Simulation summary

Experimentally, Sb2Se3 (Pnma) has a refractive index of 4.05 (at 1550 nm, crystalline state, ellipsometry).
Task: estimate the an independent-particle absorption spectrum (r²SCAN+rVV10, shifted to HSE06's gap) result for orthorhombic Sb$_2$Se$_3$ (Pnma, no. 62) (gap: HSE06, wavelength: 589, thickness: 500).
Answer: computed height of the onset of absorption above the band gap 0.10 eV, spread of the onset of absorption between polarisations 0.21 eV, absorption coefficient at 589 nm 26.11 per μm, limiting solar efficiency of a film 500 nm thick 29.7 %, refractive index at 589 nm 5.35 and birefringence at 589 nm 1.697